Computed values

HfSSe, sheet
functional: DFT (r2SCAN)
ionization energy: 6.21 eV

ordered Zr$_{0.5}$Ti$_{0.5}$S$_{3}$, sheet, +1.5% biaxial strain in its plane
functional: LAK
remark: doubtful
ionization energy: 6.23 eV

GeSe, sheet, +0.8% biaxial strain in its plane
functional: MS2
ionization energy: 4.63 eV

CuI, sheet, +1.5% uniaxial strain in its plane, at right angles to a shortest lattice vector
functional: PBEsol+D3(BJ)
ionization energy: 4.63 eV

SnS$_{2}$, sheet
functional: revPBE+D3(BJ)
ionization energy: 5.83 eV

SnSe$_{2}$, sheet, +2.4% biaxial strain in its plane
functional: DFT (LDA)
ionization energy: 6.34 eV

SnSe, sheet
functional: DFT (r2SCAN)
ionization energy: 4.73 eV

MgI$_{2}$, sheet
functional: DFT-PBE
ionization energy: 6.46 eV